First-principles data

Task: estimate the PBEsol result for Pd substituting for Cu (Pd_Cu) (next to 12 Co, 3 Cu and 1 Nb) in TiNbCo8Cu2 in Cm, #8 (1 of 6 replaced).
Answer: electronic density of states near the Fermi level (within about 0.4 eV) 1.375 states/eV per atom, spin polarization ratio near the Fermi energy -38.48 % and largest on-site spin moment 1.401 Bohr magnetons

Q: What does SCAN+rVV10 give for Sc2RhIn8 in P4/mmm, #123?
A: The electronic density of states near the Fermi level (within about 0.4 eV) is 0.362 states/eV per atom.

Task: estimate the MS0 result for Ni substituting for Ta (Ni_Ta) in tantalum diboride (TaB2) in P-3m1, #164 (1 of 18 replaced).
Answer: electronic density of states near the Fermi level (within about 0.4 eV) 0.267 states/eV per atom

Task: estimate the v2-sregTM result for Na substituting for Cd (Na_Cd) in B1 cadmium(II) oxide (x_Na = 12.5%).
Answer: electronic density of states near the Fermi level (within about 0.4 eV) 0.557 states/eV per atom

Task: estimate the r2SCAN+D4 result for Cs substituting for Ba (Cs_Ba) in Ba2SrAu in P4/mmm, #123 (1 of 16 replaced).
Answer: electronic density of states near the Fermi level (within about 0.4 eV) 0.995 states/eV per atom

Task: estimate the rMS-RPBEl result for a neutral Se-on-S antisite defect (Se_S) (site 2 of 3) in a sheet of NbWS3Se (36-atom host supercell).
Answer: electronic density of states near the Fermi level (within about 0.4 eV) 0.416 states/eV per atom

Task: estimate the r2SCAN result for Pd3Ag2Al in C2/m, #12.
Answer: electronic density of states near the Fermi level (within about 0.4 eV) 0.252 states/eV per atom

Task: estimate the HISS result for Sb substituting for Sn (Sb_Sn) in Nb6FeSn2 in P31m, #157 (1 of 6 replaced).
Answer: electronic density of states near the Fermi level (within about 0.4 eV) 0.426 states/eV per atom

Q: What does r2SCAN-L give for Sn5Ge5Si2 in Pm, #6?
A: The electronic density of states near the Fermi level (within about 0.4 eV) is 0.056 states/eV per atom.

Q: What does PBEsol give for Ag substituting for Pt (Ag_Pt) in Pt2In3 in P-3m1, #164 (x_Ag = 16.7%)?
A: The electronic density of states near the Fermi level (within about 0.4 eV) is 0.264 states/eV per atom.

Task: estimate the r2SCAN result for a neutral Al vacancy in LaZnAl in C2/m (24-atom cell).
Answer: electronic density of states near the Fermi level (within about 0.4 eV) 0.580 states/eV per atom

Q: What does HSE06 give for a neutral Er monovacancy (V_Er) in ErIr2Si2 in I4/mmm, #139 (25-atom host supercell) (remark: doubtful)?
A: The electronic density of states near the Fermi level (within about 0.4 eV) is 0.259 states/eV per atom.

Q: What does TM give for In5Se6 in C2/m?
A: The electronic density of states near the Fermi level (within about 0.4 eV) is 0.238 states/eV per atom.

Task: estimate the PBEsol result for Sn substituting for Ti (Sn_Ti) (site 1 of 2) in Ti3C2O in C2/m, #12 (1 of 18 replaced).
Answer: electronic density of states near the Fermi level (within about 0.4 eV) 0.341 states/eV per atom

Q: What does r2SCAN+SOC give for Ti8Ru3Pd in P4/mmm, #123?
A: The electronic density of states near the Fermi level (within about 0.4 eV) is 0.862 states/eV per atom.

Q: What does r2SCAN give for La substituting for Ca in CaPtSiGe2 in I4mm (20% La)?
A: The electronic density of states near the Fermi level (within about 0.4 eV) is 0.297 states/eV per atom.

Q: What does HSE06 give for YTaN2 in R-3m, #166?
A: The electronic density of states near the Fermi level (within about 0.4 eV) is 0.275 states/eV per atom.

Task: estimate the vdW-DF3-opt2 result for S substituting for Te (S_Te) (8-fold site) in Y7Co2Te2 in Imm2, #44 (1 of 6 replaced).
Answer: electronic density of states near the Fermi level (within about 0.4 eV) 0.920 states/eV per atom

Task: estimate the HSE06 result for a neutral Zn monovacancy (V_Zn) (site 1 of 2) in Ru4Zn2GaGe in P4/mmm, #123 (32-atom host supercell).
Answer: electronic density of states near the Fermi level (within about 0.4 eV) 0.873 states/eV per atom

Q: What does HSE06 give for a neutral native W interstitial (W_i) in Cs2WClBr5 in I4mm, #107 (36-atom host supercell)?
A: The electronic density of states near the Fermi level (within about 0.4 eV) is 0.429 states/eV per atom.

Q: What does r2SCAN give for Ca substituting for Sr (Ca_Sr) (site 1 of 2) in Sr8AsP5 in I-4, #82 (x_Ca = 6.25%)?
A: The electronic density of states near the Fermi level (within about 0.4 eV) is 0.850 states/eV per atom.

Task: estimate the vdW-DF3-opt2 result for Na substituting for Si (Na_Si) in fluorite-type cobalt disilicide (1 of 16 replaced).
Answer: electronic density of states near the Fermi level (within about 0.4 eV) 0.438 states/eV per atom

Q: What does HSE06 give for NiAs-type PtSn in P63/mmc, #194?
A: The electronic density of states near the Fermi level (within about 0.4 eV) is 0.260 states/eV per atom.

Task: estimate the optB88-vdW result for Rh4NiPdZn6 in I4/mmm, #139.
Answer: electronic density of states near the Fermi level (within about 0.4 eV) 0.582 states/eV per atom